Ga<sub>4</sub>PAs<sub>2</sub>Sb [P3m1, trigonal], point defect Sn<sub>Sb</sub> (site 1 of 2), 1 out of 6 by DFT-r2SCAN -> energy of substitution 0.57 eV
InGa<sub>5</sub>P<sub>6</sub> (indium gallium phosphide) [R3, rhombohedral], point defect Si<sub>In</sub>, 1 out of 4 by DFT-PBEsol (remark: doubtful) -> energy of substitution 0.77 eV